Q: What does RPBE on r²SCAN geometries give for vacancy-assisted Mo migration in Al1 C1 Ta2 [P6_3/mmc] (replacing aluminum, with an aluminum-site vacancy as its partner) (remark: not checked against measurements; activation energies built on it missed their lab check)?
A: The migration energy in the (001) plane is 1.26 eV and the energy of the highest solute–vacancy exchange transition state above the lowest-energy solute–vacancy pair is 1.26 eV.

Task: estimate the RPBE on r²SCAN geometries result for vacancy-assisted Y migration in titanium carbide [Fm-3m] (replacing titanium, with a titanium-site vacancy as its partner) (remark: not checked against measurements; an upper bound; a lower path may be missing; activation energies built on it missed their lab check).
Answer: E_m (3D) 5.21 eV and energy of the highest solute–vacancy exchange transition state above the lowest-energy solute–vacancy pair 5.21 eV

Task: estimate the GGA-PBEsol result for diffusion of the substitutional W–Ni-vacancy pair along the Σ3 (111)[1-10] STGB of CsCl-type NiAl (remark: not checked against measurements; a path might leave an antisite behind; a lower path may exist).
Answer: activation energy for migration along [1-10] 2.54 eV, activation energy for migration along [11-2] 2.54 eV, lowest activation energy for migration along the boundary minus that in the bulk -0.04 eV and migration barrier in the easiest direction minus the bulk's, plus the segregation energy -0.61 eV

Q: What does RPBE on r²SCAN geometries give for vacancy-assisted Mg migration in dimolybdenum carbide [Pbcn] (on the Mo site, paired with a V_Mo, axes a < c < b) (remark: not checked against measurements; activation energies built on it missed their lab check)?
A: The migration energy in the (010) plane is 2.79 eV, the E_m (3D), upper bound is 2.97 eV and the energy of the highest solute–vacancy exchange transition state above the lowest-energy solute–vacancy pair is 1.03 eV.

Q: What does r²SCAN give for vacancy-assisted Mg migration in iridium monosilicide [Pnma] (substitutional on the Si site, paired with a Si vacancy, b < a < c setting) (remark: not checked against measurements; an upper bound; activation energies built on it missed their lab check)?
A: The E_m along [010] is 1.29 eV, the E_m (3D), upper bound is 2.04 eV and the energy of the highest solute–vacancy exchange transition state above the lowest-energy solute–vacancy pair is 0.31 eV.

Task: estimate the PBEsol on r²SCAN geometries result for La migration by the vacancy mechanism in Al [Fm-3m] (on Al's site, paired with a vacancy of Al) (remark: not checked against measurements).
Answer: E_m (3D) 0.65 eV, energy of the highest solute–vacancy exchange transition state above the lowest-energy solute–vacancy pair 0.04 eV and impurity–vacancy binding energy (positive if attractive) 0.60 eV

Q: What does RPBE give for diffusion of the pair of substitutional B and a vacancy on Si sites in bulk tetragonal MoSi2 (remark: the same calculation in r2SCAN missed its lab check)?
A: The migration energy (E_m) is 0.55 eV.

Task: estimate the RPBE on r²SCAN geometries result for vacancy-assisted In migration in platinum dialuminide [Fm-3m] (replacing aluminum, with an aluminum-site vacancy as its partner) (remark: not checked against measurements; activation energies built on it missed their lab check).
Answer: E_m (3D) 0.89 eV and energy of the highest solute–vacancy exchange transition state above the lowest-energy solute–vacancy pair 0.61 eV

Task: estimate the GGA-PBEsol result for diffusion of the pair of substitutional Ti and a vacancy on Al sites in bulk CsCl-type RhAl (remark: not checked against measurements).
Answer: migration energy (E_m) 2.84 eV

Task: estimate the RPBE on r²SCAN geometries result for Ge migration by the vacancy mechanism in Zr [P63/mmc] (on Zr's site, paired with a vacancy of Zr) (remark: not checked against measurements).
Answer: migration energy in the (001) plane 0.94 eV, E_m (3D), upper bound 1.05 eV, energy of the highest solute–vacancy exchange transition state above the lowest-energy solute–vacancy pair 0.94 eV and impurity–vacancy binding energy (positive if attractive) 0.15 eV

Task: estimate the RPBE result for the W adatom on Si/W-terminated C11b WSi2(103) (ideal cut) (remark: the same calculation in r2SCAN missed its lab check on pure metals' adatoms; its lowest form is W on Si's site plus Si adatom; this ideal face wouldn't be stable in equilibrium).
Answer: E_m (∥ [010]) 0.49 eV, migration barrier along [010] relative to the lowest metastable state on the path 0.30 eV and TS energy along [010] relative to the unreconstructed defect 0.16 eV

Q: What does r²SCAN give for vacancy-assisted Li migration in Al1 Os1 [Pm-3m] (replacing osmium, with an osmium-site vacancy as its partner) (remark: not checked against measurements; an upper bound; activation energies built on it missed their lab check)?
A: The E_m (3D) is 2.97 eV and the energy of the highest solute–vacancy exchange transition state above the lowest-energy solute–vacancy pair is 1.19 eV.